DFT results

- GaIn$_3$S$_3$Se [P2$_1$/m]: r²SCAN+rVV10 mass density 5.15 g/cm3, cohesive energy 3.54 eV atom⁻¹
- Au$_5$K [P6/mmm]: r2SCAN meta-GGA formation enthalpy -0.3 eV atom⁻¹